Computed values

crystal; symmetry; functional; incompressibility [GPa]
hexagonal NbTiCAs; P-6m2, hexagonal; PET-MAD-S 1.6 (machine-learned potential); 180
hexagonal PtScMg; P-62m, hexagonal; PET-OMat-S (machine-learned potential); 94
Sr4Ni2Pt6Si3Ge5; Fmm2; MACE-MPA-0 (machine-learned potential); 93
monoclinic Ge4Si9C; Cm, monoclinic; DFT (PBEsol); 92
La5As4S; I4/mmm; PET-OMat-S (machine-learned potential); 67
orthorhombic AlIn2N2As; Imm2, orthorhombic; SevenNet-0 (machine-learned potential); 82
triclinic Zn2HgMgTeSe3; P1, triclinic; DFT (PBEsol); 53
monoclinic AgSi2As3; Cc, monoclinic; DFT (r2SCAN); 72